Ca2MgBiAs [Cmc21] by HSE06 => calculated energy band gap 1.1 eV
Zr2Ti [I4/mmm] by HSE06 => average volume per atom 21 Å3/atom
ScCuSnS3 [P21/m] by PBEsol => bulk modulus 50 GPa
Zr2TaSiC4 [P3m1], +3% biaxial (11-20) strain at constant perpendicular cell length by PBEsol (remark: without LO-TO splitting) => ω_max(Γ) 704 cm⁻¹
Cd2SnPbPAs3 [P1] by HSE06 => wavenumber of the lowest-lying optical phonon at the Brillouin zone centre (negative if imaginary) 46.38 cm⁻¹
RaPdF6 [R-3m] by PBEsol (remark: doubtful) => electron effective mass 1.77 m_e
ZrTi2Ru [P4mm] by HSE06 => wavenumber of the lowest-lying optical phonon at the Brillouin zone centre (negative if imaginary) 131.3 cm⁻¹
ordered Cd0.5Zn0.5SnSb2 [I-4] by PBEsol => wavenumber of the lowest-lying optical phonon at the Brillouin zone centre (negative if imaginary) 36.89 cm⁻¹
MgO [R3m] by MACE-MPA-0 (machine-learned potential) => wavenumber of the lowest-lying optical phonon at the Brillouin zone centre (negative if imaginary) 101.3 cm⁻¹
MoCdInF6 [P312] by mBEEF => directionally averaged hole effective mass (harmonic mean) 3.197 m_e, maximum site-projected spin moment 2.616 Bohr magnetons
Cu2AlBS4 [I-4], +1.6% biaxial strain in the (001) plane by optB88-vdW => strain energy per atom 3.029 meV per atom, direction-averaged in-plane stress σip (positive for tension) 1.757 GPa
Na3TeF [Pm-3m] by HSE06 => calculated energy band gap 3.1 eV
MgLu3N [Pm-3m] by r2SCAN (remark: doubtful: the average over energy may be far from the value at the Fermi level itself, and can even change the other way) => N(E) within ~0.2 eV of EF 0.908 states/eV per atom
MgZn5S4Se2 [P3m1], +1% equibiaxial strain in (0001) by PBEsol (remark: without LO-TO splitting) => ω_max(Γ) 382 cm⁻¹
ZnNi2Ga [Fm-3m] by HSE06 => calculated energy band gap 0.0 eV
Ga7P2Bi4Sb [R3m] by r2SCAN => ΔEf -0.1 eV atom⁻¹
TaFeNiAl [F-43m] by HSE06 => wavenumber of the lowest-lying optical phonon at the Brillouin zone centre (negative if imaginary) 197.8 cm⁻¹
Ag2ZnSn [Cmmm] by HSE06 (remark: doubtful: it relaxed to a cell whose proportions differ from the given one's by over 8%) => ΔEf 0.1 eV atom⁻¹
Ba2Au2Sn [Immm], -1.5% biaxial strain in the (100) plane by PBEsol (remark: without LO-TO splitting) => ω_max(Γ) 113 cm⁻¹
TeSe2 [C2/m] by r2SCAN+D3(BJ) => d_min(Se–first shell) 2.399 Å, longest Se–neighbour distance in the first coordination sphere 2.399 Å
WB [P21/m] by MS0 => N(E) within ~0.4 eV of EF 0.372 states/eV per atom
MoIrAl [Imma] by rVV10 (remark: doubtful: it includes the strain energy of another functional's geometry) => ΔEf -0.3 eV atom⁻¹
Ti4RuIrSi4 [C2/m] by HSE06 => average volume per atom 15 Å3/atom
ScInAlN3 [P3m1], P = 8 GPa by LAK => average volume per atom 11 Å3/atom
CrRh [P4/mmm] by r2SCAN+rVV10 => N(E) within ~0.2 eV of EF 0.772 states/eV per atom, avg. Fermi velocity vF 4.680 10⁵ m/s
MoPAs [Cmc21], -0.75% biaxial strain in the (001) plane by HSE06 => N(E) within ~0.2 eV of EF 0.105 states/eV per atom, strain energy per atom 2.007 meV per atom, direction-averaged in-plane stress σip (positive for tension) -2.845 GPa
TlInPd2F6 [Fm-3m] by r2SCAN => ΔEf -1.5 eV atom⁻¹
Hf2ZrN [Cmmm] by optB86b-vdW => average volume per atom 17 Å3/atom
WZnAl2 [I4/mmm] by MACE-MPA-0 (machine-learned potential) => ΔEf -0.1 eV atom⁻¹
ordered Mg0.5Zn0.25Cd0.25O [I-4] by LAK => calculated energy band gap 2.2 eV
SrLu2O4 [Fd-3m] by HSEsol => calculated lowest direct band-gap energy E_dir 5.064 eV
ordered Mg0.25Cd0.5Zn0.25Se [Pm], P = 2 GPa by GW (G₀W₀@r2SCAN) => calculated energy band gap 2.4 eV